r2SCAN+rVV10 predicts that a superlattice built from repeated rutile TiO2/GeO2 (001) bilayers (3:3 cation layers per repeat, no external stress) (remark: not checked against measurements) has an energy with respect to 0.5 rutile TiO2 + 0.5 rutile GeO2 of 96.8 meV per formula unit.